DFT results

r2SCAN+rVV10 predicts that a regular Sn-Al bond with added F near the interface of amorphous Al2O3 on SnO(001) (d_int = 0.7 Å (in SnO, from interface #1)) (remark: one site in one model; the passivant doesn't stay bonded at the defect; not checked against measurements) has an E_bind(F) referenced to F interstitial 5.5 Å deep in SnO, EF at valence-band maximum of SnO, positive for binding of 1.13 eV, an E_bind(F) w.r.t. F_i 5.5 Å into SnO, positive if bound, EF = E_midgap of SnO of 1.13 eV and an Eb (positive = bound) vs. F_i at 5.5 Å depth in SnO, EF = E_CBM of SnO of 1.13 eV.